When CsMn(CN)3 in Fm-3m, no. 225 is calculated with r²SCAN, the volume-specific absorption cross-section σ_abs/V of a small sphere in H₂O (400–700 nm) is 0.74 μm²/μm³ and the volume-specific absorption cross-section σ_abs/V of a small sphere in H₂O (700–1350 nm) is 11 μm²/μm³. We ran r²SCAN+U on Na2FeReO6 in R-3, no. 148 and found that its mean atoms-in-molecules (AIM) charge on Na is 0.90 e, its mean atoms-in-molecules (AIM) charge on Fe is 1.99 e, its mean atoms-in-molecules (AIM) charge on Re is 3.14 e and its mean atoms-in-molecules (AIM) charge on O is -1.15 e. When TlHgRhF6 in P312, no. 149 is calculated with r²SCAN, the mean atoms-in-molecules (AIM) charge on Tl is 0.95 e, the mean atoms-in-molecules (AIM) charge on Hg is 1.29 e, the mean atoms-in-molecules (AIM) charge on Rh is 1.68 e and the mean atoms-in-molecules (AIM) charge on F is -0.65 e. We ran r²SCAN+rVV10 on rubidium tetraselenotungstate in Pnma, no. 62 and found that its shear modulus is 9.7 GPa, its Young's modulus E is 24.5 GPa, its transverse contraction ratio is 0.27, its volumetric mass density is 4.83 g/cm³, its B is 17.5 GPa and its universal anisotropy index (5G_V/GR + KV/KR − 6) is 0.39. When Sc3Ag4Zn4 in Immm, no. 71 is calculated with r²SCAN, the volume per atom is 17.8 Å3/atom. When LiAgCl2 in P-4m2 is calculated with HSE, the calculated minimum vertical gap between the valence and conduction bands is 4.07 eV and the calculated electronic band gap Eg with SOC included is 4.00 eV. We ran r²SCAN+rVV10 on KBeCl3 in C2/m, no. 12 and found that its n-type DOS effective mass is 0.43 m0, its conduction band effective density of states Nc at room temperature is 7.2e+18 per cm³, its energy of the next conduction band above the lowest one is 0.33 eV, its effective hole mass is 4.4 m0, its valence band DOS mass is 11 m0 and its effective density of states in the valence band at room temperature is 9.4e+20 per cm³. We ran r²SCAN+U on Zn2FeV3O8 in R-3m, no. 166 and found that its n-type DOS effective mass is 8.1 m0, its conduction band effective density of states Nc at room temperature is 5.8e+20 per cm³, its energy offset of the next same-spin conduction band is 0.05 eV, its absolute energy difference between the majority- and minority-spin conduction band edges is 0.91 eV, its effective hole mass is 4.0 m0 and its valence band DOS mass is 8.6 m0.